Computed values

When Rh on Hf's site in HfZrO4 (space group Pc) (net spin 1 μB at charge -4 and 0 μB at charge -5, in a metastable form at charge -5) is calculated with r²SCAN + one-dimensional multiphonon theory with HSE06 coupling (remark: it has rearranged away from the named sites; one charge is never the lowest (negative U); the repulsion is overstated; such values missed their lab check badly, and real capture can be far faster), the σn (direct multiphonon, 300 K, q = -4) is 3e-24 cm².
We ran rev-vdW-DF2 on a supported Mo_4 cluster on bare hex-La2O3(0001) (lowest form found, unreacted with the surface) (remark: the same calculation in r2SCAN+rVV10 missed its lab check; a much lower form may have been missed; the program warned about an electronic state; the flat form isn't level) and found that its island binding energy per atom with respect to well-separated adatoms (> 0 if bound) is 2.92 eV, its dissociation energy for loss of one atom as an isolated adatom is 3.86 eV, its formation energy per atom relative to the bulk metal is 2.66 eV, its binding energy per atom relative to free atoms (positive = bound) is 4.10 eV and its E_frag (2 + 2 atoms, fragments adsorbed) is 2.85 eV.
When the product complex of the gas-phase protolysis MnCp2 + HCl → MnCpCl + CpH (sextet) is calculated with ωB97X-D3(BJ), the sum of Hirshfeld charges on the atoms of the first reactant is 0.27 e and the net spin population (α − β) on the first reactant moiety is 4.87.
We ran HSE06 ΔSCF on r²SCAN+rVV10 geometries on a C atom (in C13H17O4Zr; bonded to 3 H and O) of the adsorbed product of the step O-Zr(MeCp)2(OMe)* + O3 → O-Zr(MeCp)(OMe)(MeCpO3)* (earlier: Zr(MeCp)2Me(OMe) binds at O-H and loses Me as CH4) on α-cristobalite SiO2(101) with 4.9 single silanols per nm² (coverage 0.61 per nm²) (remark: its lab check passed, but had no case like this; the product may have lower forms) and found that its C 1s BE (vs. E_vac of the adsorbate-free surface, one-point calibration to experiment) is 292.39 eV.
When the etch step (*Si)SiCl3 + H(g) → *Si• + SiHCl3(g) (H• breaking the last Si-Si back bond; once the site has reacted with 2 Cl2) on Si0.5Ge0.5(100) 2×1 with a single Cl bonded to each dimer atom (at a site where one Si atom starts bonded to Cl at 2.05, Cl at 2.06, Cl at 2.06, Si at 2.46 Å, 1.22 nm² cell) is calculated with r²SCAN+rVV10 (remark: includes the strain of a crowded layer; one random arrangement of the alloy; the saddle covers only part of the step), the zero-point energy contribution to the activation energy from the adsorbed state is 0.03 eV and the zero-point vibrational energy correction to the TS energy, with separated reactants as the zero of energy is 0.06 eV.
We ran ωB97M-V//ωB97X-D3(BJ) on the gas-phase dissociation CoFCl(tmeda)⁻ (in loosely held pieces) → CoCl(tmeda) + F⁻ (tmeda: tetramethylethylenediamine) (remark: not checked against measurements) and found that its energy change on dissociation at 0 K is 2.12 eV.
When Ga on Zr's site in monoclinic ZrO2 (space group P21/c) (charge 0, spin 1/2, about C1 symmetry, nucleus: O with 3 Zr at 2.03 to 2.18 Å, 2.93 Å from the atom with the most spin) is calculated with HSE06 (remark: a lower, rearranged state exists), the atomic p spin population ρp (PAW sphere) is 0.022 electrons.
When the reaction Hf(MeCp)(NH)* → Hf(MeCp)* + NH* on Hf/N-terminated HfN(100) is calculated with harmonic transition-state theory on optB88-vdW//rev-vdW-DF2 (remark: the same calculation in rev-vdW-DF2 missed its lab check on barriers), the lg(k_fwd/s⁻¹) at 200 °C is -11.9, the lg(k_fwd/s⁻¹) at 300 °C is -7.6, the lg(k_fwd/s⁻¹) at 400 °C is -4.6 and the lg(k_rev/s⁻¹) at 300 °C, site-normalised, unit coverages is 9.3.
When an Al atom (bonded to 1 H at 1.73 Å and 4 N at 1.93 to 1.99 Å; bonded to the added H; 4.2 Å into the Al0.25Ga0.75N from the interface at the N face (000-1) of Al0.25Ga0.75N) at interstitial H (charge -1; 4.8 Å into the Al0.25Ga0.75N from the interface at the N face (000-1) of Al0.25Ga0.75N) in a stack of (0001) Al0.25Ga0.75N capped with Al2O3 is calculated with HSE06 ΔSCF (remark: atoms' shifts narrowly missed their lab check; one small model of the interface; the glass has partly ordered; the frozen core made Al's shifts 12% off in test molecules), the Al 2p XPS peak shift towards higher binding energy from the mean peak position inside defect-free Al0.25Ga0.75N is -0.63 eV.
We ran ωB97X-D3(BJ) on gaseous SbMe2Ph⁺ (doublet, cation of: dimethyl(phenyl)antimony) and found that its shortest centre–ligand Sb–C bond distance is 2.064 angstrom, its maximum centre-to-ligand Sb–C distance is 2.104 angstrom and its angle C-Sb-C is 109 °.
When a surface Hf atom (bonded to 8 O; 2.1 Å below the adsorbate-free surface's top heavy atom) beside reacted F2 (split into 2 × F (on Hf)) on hydroxylated monoclinic HfO2(-111) slab carrying 2.3 terminal OH groups, 2.3 bridging OH groups and 2.3 H2O molecules per square nanometer of surface (coverage 0.76 per nm²) is calculated with HSE06 ΔSCF on r²SCAN+rVV10 geometries (remark: its lab check passed, but had no case like this; other products may be lower; less sure for a transition metal in a compound), the binding energy offset of the hafnium 4f7/2 photoemission peak from the substrate's own peak is 0.19 eV.
When one He atom in non-crystalline CaMgSi2O6 (at one cell's lowest site, centred 2.39 Å from the nearest atom of the undisturbed glass, closest contact He to Ca 2.43 Å) is calculated with rev-vdW-DF2 on r²SCAN+rVV10 geometries (remark: not checked against measurements; a learned potential made the glass), the energy of solution from the gas phase (negative if energetically favourable) is 0.12 eV.
We ran r²SCAN ΔSCF on HSE06 geometries on an O atom (bonded to 3 Ga at 1.89 to 2.09 Å and 1 In at 2.41 Å; 2.3 Å from the defect's centre; 6.5 Å into the amorphous InGa3Zn2O8 from the interface) at an O vacancy (charge 0; 6.5 Å into the amorphous InGa3Zn2O8 from the interface) in a stack of amorphous Al2O3/amorphous InGa3Zn2O8 heterostructure (remark: atoms' shifts narrowly missed their lab check; one small model of the interface) and found that its XPS binding-energy shift of O 1s from the same atom's defect-free value is -0.20 eV.
When a Si atom (in SiH3; bonded to 3 H, and to O of the surface) of the adsorbed product of the step O-H* + SiH3(NiPr2) → O-SiH3* + HNiPr2 on surface-hydroxylated anatase TiO2(001) (4.7 OH_t/nm²) (coverage 0.78 per nm²) is calculated with r²SCAN ΔSCF on r²SCAN+rVV10 geometries (remark: its lab check passed, but had no case like this; the real surface's full reconstruction is left out; the product may have lower forms), the Si 2p3/2 BE (vs. E_vac of the adsorbate-free surface, one-point calibration to experiment) is 106.67 eV.
When the reaction Zr(OH)2* + 2 F* → Zr vacancy + ZrF2(OH)2(g) at a top Zr atom (originally bonded to 6 F) on β-ZrF4(100) (1.54 nm² cell) is calculated with ωB97M-V//r²SCAN+rVV10 (remark: not checked against measurements), the desorption energy of the etching product is 3.97 eV.
We ran r²SCAN+rVV10 on an individual Mg atom on the (0001) surface of Zn (remark: this method missed its lab check on metal adatoms) and found that its atomic adsorption energy with respect to the isolated atom (negative means binding) is -0.744 eV.
We ran HSE06 on r²SCAN geometries on an In atom (neighbours O at 2.11, 2.12, 2.14, 2.18 and 2.24 Å; nearest metal Zn at 3.13 Å; 2.67 Å from the defect) at interstitial H (charge +1; as a hydroxyl; nearest metals Zn at 2.4 Å, Zn at 2.4 Å, Zn at 2.4 Å, Zn at 2.6 Å and In at 2.7 Å) in amorphous 1:1:4 indium-gallium-zinc oxide (remark: such values missed their lab check, which had only other elements; a learned potential made the glass; includes a lasting rearrangement of the glass) and found that its C_Q (e²qQ/h) of ¹¹⁵In is 289 MHz and its quadrupole asymmetry parameter η is 0.29.
We ran PBEsol on HSE06 geometries on F on O's site next to Zr on Y's site in cubic Y2O3 (space group Ia-3) (charge -1, spin 1/2, on the Y site with 6 O at a mean 2.28 Å, about C1 symmetry, nucleus: Y with 5 O at 2.22 to 2.35 Å and 1 F at 2.31 Å, with the most spin) and found that its local spin population from Voronoi analysis is 0.191 electrons.
We ran a mean-field microkinetic model on RPBE//rev-vdW-DF2 (worse than guessing on published processes) on thermal ALD of NiAl on Al-terminated NiAl(100) using Ni(CH2CHCH2)Cp, AlI3 and H2 dosed in that order (doses: 10 Pa for 2 s then 100 Pa for 10 s then 100 Pa for 10 s, with 5 s purges) (remark: this model missed its lab check; growth from the precursor alone may be false; the precursor already loosens a ligand as it lands; the model has no sink for the precursor's carbon, so any that stays limits growth; no growth of NiAl, with solid C favoured; that may be false, as this functional puts deposition too far uphill; not yet steady) and found that its net per-cycle Al growth at 300 °C is 0.00 atoms/nm² and its net per-cycle Ni growth at 300 °C is 0.00 atoms/nm².
When the N-Ga pair (N_i–Ga_Al) in aluminium nitride (AlN) (charge -3, atom: Ga with 4 N at 1.93 to 1.97 Å, part of the defect) is calculated with r2SCAN, the ground-state partial charge on gallium from Bader analysis is 1.59 e.
When (Be, Ge) co-doped layered hexagonal AlN with 25% Be and 25% Ge on the cation sites, layers held flat (stress-free, one quasi-random Al24Be12Ge12N48 cell) is calculated with HSE06 on r²SCAN+rVV10 geometries (remark: this method missed its lab check), the calculated energy gap (counting any defect levels) is 2.31 eV.
When the aqueous cleavage of the Hf-O bond of HfF3-OSi(OH)3 (a cluster model of a silicate of Hf) by H3PO4 (3 further explicit waters, etchant at 1 mol/L, a path on which the metal first binds the new group) is calculated with PBE0-D3(BJ)/SMD//B3LYP-D4 (remark: this method missed its lab check; the change with temperature is unreliable; the metal has fewer neighbors than in many solids, so may react far more easily than its film; the metal may hold too few waters; ωB97M-V's barriers on metals are below measured ones; forms with a further bridge, which can be much lower, were left out), the log10 of the per-bond transition state theory rate in s⁻¹ at 80 °C in 1 M etchant is 5.9 and the log10 of the per-bond transition state theory rate in s⁻¹ at 160 °C in 1 M etchant is 7.1.
When hafnium at the coincidence-lattice interface of copper (111) with the titanium-terminated (111) face of TiN (one solute atom per 0.66 nm², matched at 4:3 surface cells, rotated by 30°, TiN strained by -2.4% and -2.4%) is calculated with PBEsol (remark: the same calculation in r2SCAN missed its lab check; an idealized interface, with no sites tried inside the TiN; the conductor would break within itself first), the change in ideal work of separation per segregant atom, Rice-Wang thermodynamic model, segregant on the TiN fracture surface (negative if embrittling) is 1.20 eV.
We ran RPBE//rev-vdW-DF2 on the AlH(CH3)2* → Al(CH3)2* + H* step on RuAl(100) with Al termination and 2.5 EtCp per nm² preadsorbed (1.61 nm² cell) (remark: the layer rearranges into a higher form than its reference, and a lower one may exist; the search may have missed a lower arrangement of the layer; the clean surface's cell may differ in width) and found that its ΔETS relative to the clean surface (gas-phase reference for both) is 2.07 eV.
We ran optB88-vdW//rev-vdW-DF2 on the reaction HCHO* → HCO* + H* on Ru(0001) precovered with 1.3 dmpd per nm² (1.59 nm² cell, dmpd: 2,4-dimethylpentadienyl) (remark: not checked against measurements; an adsorbed state may be short-lived) and found that its reaction energy with each species adsorbed separately is -0.27 eV.
When B on C's site next to S on C's site in 4H-SiC (space group P63mc) (4H polytype, charge 0, spin 1/2, on the hexagonal site of C and the quasi-cubic site of C, about C1 symmetry, nucleus: B with 4 Si at 1.87 to 1.92 Å, part of the defect, 4.82 Å from the atom with the most spin) is calculated with DD-PBE0 on HSE06 geometries (remark: probably depends on the cell's size), the a_iso(¹¹B) is 0.04 MHz, the ¹¹B anisotropic hyperfine constant b (A∥ = a + 2b) is 0.09 MHz, the ¹¹B quadrupolar coupling constant CQ is -0.19 MHz and the local spin population from Voronoi analysis is 0.000 electrons.
We ran optB86b-vdW on r²SCAN geometries on substitutional Nb on the Al site (Nb_Al) in trigonal Ni2Al3 (space group P-3m1) (the lowest of the inequivalent sites) (remark: not checked against measurements) and found that its solution energy of Nb relative to bulk Nb and bulk Al is 1.71 eV.
We ran r2SCAN on an In atom (bonded to 5 O and 1 H; to 5 O without the defect; 1.95 Å from the defect) at interstitial H (charge -1; as H on metal; nearest metals Ga at 1.7 Å, In at 1.9 Å, In at 2.4 Å, Ga at 2.9 Å and Ga at 3.4 Å) in amorphous ternary oxide containing indium and gallium in a mole ratio of 1 to 2 (remark: such values missed their lab check, which had only other elements; a learned potential made the glass; usually not the lowest form at this charge) and found that its C_Q (e²qQ/h) of ¹¹⁵In is -148 MHz and its quadrupole asymmetry parameter η is 0.78.
When one CO molecule in non-crystalline GeSe2 (at one cell's bottleneck, centred 2.44 Å from the nearest atom of the undisturbed glass, closest contact C to Se 2.56 Å) is calculated with r²SCAN+rVV10 (remark: not checked against measurements; a learned potential made the glass; a lower path may be missing), the energy barrier for permeation from the gas phase to the highest saddle point on the most favourable path through the glass is 0.79 eV and the ΔZPE (permeation barrier) is 0.04 eV.
When the reaction Zr(MeCp)* → Zr(cyclo[C(CH2)CHCHCHCH])* + H* on Al-terminated D023-ZrAl3(110) is calculated with harmonic transition-state theory on RPBE//rev-vdW-DF2 (remark: the barrier may be too low, as DFT didn't follow the whole path), the lg(k_fwd/s⁻¹) at 200 °C is 1.8, the lg(k_fwd/s⁻¹) at 300 °C is 3.7, the lg(k_fwd/s⁻¹) at 400 °C is 4.9 and the lg(k_rev/s⁻¹) at 300 °C, site-normalised, unit coverages is 7.2.
We ran ωB97X-D3(BJ) on the gas-phase protonolysis VOCl3 + (CH3)3CNH2 → VO((CH3)3CNH)Cl2 + HCl and found that its molar reaction entropy ΔrS at T = 298 K and p = 1 bar is -23.1 J/(mol K) and its ΣZPE(products) − ΣZPE(reactants) is -11.3 kJ mol⁻¹.
When the aqueous-phase oxidation of Cd(OH)(H2O)2-TeH (a model cluster for CdTe) with H2O2 at the Cd-Te bond (3 further explicit waters, etchant at 1 mol/L, multistep oxidation) is calculated with ωB97M-V/SMD//B3LYP-D4 (remark: this method missed its lab check; B3LYP-D4 and ωB97M-V disagree, so the saddle may be misplaced; probably too high, as this functional overestimates saddles with a long O-O bond; the metal has fewer neighbors than in many solids, so may react far more easily than its film; the metal may hold too few waters; ωB97M-V's barriers on metals are below measured ones), the gas-phase ΔEel part of the activation Gibbs energy at 25 °C is 69.7 kJ mol⁻¹, the continuum solvation contribution to ΔG‡ at 25 °C is 28.3 kJ mol⁻¹, the vibrational zero-point term in the activation Gibbs energy at T = 25 °C is -4.5 kJ mol⁻¹, the thermal enthalpy part of the Gibbs energy barrier at 25 °C is -3.2 kJ mol⁻¹ and the entropic component of the activation free energy (−TΔS, 25 °C) is 10.6 kJ mol⁻¹.